crystal; space group; system; functional; remark; result
InN3ScY; Imm2; -; PW91; -; directionally averaged hole effective mass (harmonic mean) 0.626 m_e
LiO3Ta; C2/m; -; GGA-PBEsol; doubtful; directionally averaged hole effective mass (harmonic mean) 1.450 m_e
In6AlGaN8; Cm; -; GGA-PBEsol; doubtful; directionally averaged hole effective mass (harmonic mean) 0.687 m_e
ordered W0.5Mo0.5O3; Pm; isolated sheet, number of layers: 1; GGA-PBE; -; directionally averaged hole effective mass (harmonic mean) 1.185 m_e
O1-NiO2; -; isolated sheet, number of layers: 1; r²SCAN; doubtful; directionally averaged hole effective mass (harmonic mean) 3.413 m_e
AlAs2Ga2P; I-4m2; -; GGA-PBEsol; -; "directionally averaged hole effective mass (harmonic mean) 0.172 m_e; Voigt–Reuss–Hill shear modulus 44.41 GPa; polycrystalline Young's modulus (Hill) 111.3 GPa; elastic stiffness constant C11 143.1 GPa; elastic stiffness constant C12 27.44 GPa"
ordered Ba0.5Sr0.5HfO3; I-42m; -; GGA-PBE; doubtful; directionally averaged hole effective mass (harmonic mean) 2.027 m_e
ordered Mg0.5Zn0.5I2; P2/m; isolated sheet, number of layers: 1; PBEsol+D3(BJ); -; directionally averaged hole effective mass (harmonic mean) 0.503 m_e
MgZn3O4; Pm; -; WC; -; directionally averaged hole effective mass (harmonic mean) 0.635 m_e
SnGeSi6O16; C2/m; -; GGA-PBEsol; -; "directionally averaged hole effective mass (harmonic mean) 1.288 m_e; formation energy referenced to the C2/m phases of GeSi3O8 and SnSi3O8 10.48 meV/atom"
BaSrCa2F8; P2/m; -; PW91; doubtful; directionally averaged hole effective mass (harmonic mean) 3.491 m_e
Cl6Cs2GaNa; R-3m; -; GGA-PBE; -; directionally averaged hole effective mass (harmonic mean) 2.494 m_e
Sr2TiSnO6; Fm-3m; -; r²SCAN; doubtful; directionally averaged hole effective mass (harmonic mean) 1.103 m_e
K3NbO9SbTa; Amm2; -; GGA-PBE; doubtful; directionally averaged hole effective mass (harmonic mean) 1.369 m_e
ordered Sn0.25Ge0.25Si0.5O2; P1; -; GGA-PBEsol; doubtful; directionally averaged hole effective mass (harmonic mean) 1.958 m_e
Ga3Al5Sb8; Cm; -; TPSS; -; directionally averaged hole effective mass (harmonic mean) 0.118 m_e
MoSSe; Cm; sheet, 1 layer; rev-vdW-DF2; -; directionally averaged hole effective mass (harmonic mean) 0.644 m_e
Mg2Zn2Si4P3N5; P1; -; r²SCAN; -; directionally averaged hole effective mass (harmonic mean) 1.789 m_e
Pb3S3Se2Sn2; C2/m; -; r²SCAN; doubtful: the gap is so narrow that the bands may be inverted; directionally averaged hole effective mass (harmonic mean) 0.087 m_e
Cl2I2Tl2Zn; P21; -; GGA-PBE; doubtful; directionally averaged hole effective mass (harmonic mean) 2.490 m_e
AlHf2O6Rb; P4/mmm; -; LDA; doubtful; directionally averaged hole effective mass (harmonic mean) 2.485 m_e
ordered InSe0.5S0.5; R3m; isolated sheet, 2L; PBE+D3(BJ); doubtful; directionally averaged hole effective mass (harmonic mean) 3.275 m_e
BiNbO4; P2/c; -; GGA-PBE; -; "directionally averaged hole effective mass (harmonic mean) 0.876 m_e; Voigt–Reuss–Hill shear modulus 46.17 GPa; polycrystalline Young's modulus (Hill) 121.0 GPa; Poisson's ratio from the Hill-averaged bulk and shear moduli 0.310; isotropic aggregate VP 4.751 km s⁻¹"
Bi4Ca8OS; Cmmm; -; PBEsol+D3(BJ); -; "directionally averaged hole effective mass (harmonic mean) 0.186 m_e; Voigt–Reuss–Hill shear modulus 32.25 GPa; polycrystalline Young's modulus (Hill) 79.87 GPa; largest normal-mode wavenumber at the simulation cell's Brillouin-zone center 448.5 cm-1; formation energy referenced to the I4/mmm phases of Ca4Bi2O and Ca4Bi2S -17.22 meV/atom; Poisson's ratio from the Hill-averaged bulk and shear moduli 0.238"